## YZr2Rh3 (space group P4/mmm)
PET-OMat-S (machine-learned potential) results
incompressibility: 127 GPa

## Li3WO3F3 (space group R3)
PET-OMAD-S (machine-learned potential) results
incompressibility: 62 GPa